First-principles data

At the DD-PBE0 on HSE06 geometries level, Ba on Hf's site next to S on O's site in monoclinic HfO2 in P21/c (charge -1, spin 1/2, on the O site with 3 Hf at a mean 2.08 Å, about C1 symmetry, nucleus: Hf with 7 O at 2.05 to 2.24 Å and 1 S at 2.71 Å, 2.71 Å from the atom with the most spin) (remark: this charge is never the stable one) shows a net spin on the atom (in its Voronoi cell) of -0.006 electrons. At the DD-PBE0 on HSE06 geometries level, the vacancy–H complex (V_P–H_i) in InP (charge +1, spin 1/2, about Cs symmetry, nucleus: P with 4 In at 2.55 to 2.56 Å, 6.46 Å from the atom with the most spin, mean of 2 alike) (remark: this charge is never the stable one) shows a net spin on the atom (in its Voronoi cell) of 0.017 electrons. At the hybrid DFT (HSE06) level, Mn replacing Ga (Mn_Ga) in GaN (charge +1, spin 3/2, about Cs symmetry, nucleus: Mn with 4 N at 1.87 to 1.91 Å, part of the defect and with the most spin) shows a net spin on the atom (in its Voronoi cell) of 3.109 electrons, a net s spin on the atom (in its PAW sphere) of 0.022 electrons, a net p spin on the atom (in its PAW sphere) of 0.026 electrons and a net d spin on the atom (in its PAW sphere) of 3.010 electrons. At the r2SCAN on HSE06 geometries level, the Hf–Zr complex (Hf_Al–Zr_Al) in AlN (charge 0, spin 1, about Cs symmetry, nucleus: Zr with 5 N at 2.09 to 2.79 Å, part of the defect and with the most spin) (remark: the ground state is unsure) shows a net spin on the atom (in its Voronoi cell) of 0.747 electrons. At the PBEsol on HSE06 geometries level, the Ge–O complex (Ge_Y–O_i) in cubic Y2O3 in Ia-3 (charge +2, spin 1/2, on the Y site with 6 O at a mean 2.28 Å, about C1 symmetry, nucleus: Y with 6 O at 2.21 to 2.41 Å, 2.33 Å from the atom with the most spin) shows a net spin on the atom (in its Voronoi cell) of -0.006 electrons. At the DD-PBE0 on HSE06 geometries level, the Ca–Si complex (Ca_Al–Si_Al) in alpha-Al2O3 in R-3c (charge -1, spin 1/2, about C1 symmetry, nucleus: Si with 3 O at 1.67 to 1.75 Å, part of the defect and with the most spin) (remark: this charge is never the stable one) shows a net spin on the atom (in its Voronoi cell) of 0.518 electrons. At the DD-PBE0 on HSE06 geometries level, Mn replacing La (Mn_La) in A-La2O3 (charge -1, spin 5/2, about C3v symmetry, nucleus: Mn with 4 O at 2.08 to 2.15 Å, part of the defect and with the most spin) shows a net spin on the atom (in its Voronoi cell) of 4.651 electrons. According to hybrid DFT (HSE06), Si on Ga's site next to interstitial H in zinc-blende GaAs in F-43m (charge +1, spin 1/2, about C3v symmetry, nucleus: Ga with 4 As at 2.44 to 2.46 Å, 6.8 Å from the atom with the most spin, mean of 3 alike) (remark: this charge is never the stable one) has a net spin on the atom (in its Voronoi cell) of 0.008 electrons, a net s spin on the atom (in its PAW sphere) of 0.002 electrons, a net p spin on the atom (in its PAW sphere) of 0.003 electrons and a net d spin on the atom (in its PAW sphere) of 0.001 electrons.